Calculated properties

formula & symmetry & system & method & result \\
\hline
ordered Mg₀.₇₅Zn₀.₂₅O & P4/mmm & -2.4% equibiaxial strain in (001) & r2SCAN & strain energy per atom 12.56 meV atom⁻¹; direction-averaged in-plane stress σip (positive for tension) -9.242 GPa \\
hexagonal InGaO3 & P63/mmc & +1.6% uniaxial strain along [0001] & PBEsol & strain energy per atom 1.569 meV atom⁻¹; uniaxial stress σ (positive in tension) 3.147 GPa \\